Task: estimate the PBEsol result for orthorhombic ordered TaAs0.5P0.5 (No. 26) (in the Mo2AsP lattice).
Answer: ρ(300 K) 35 μΩ·cm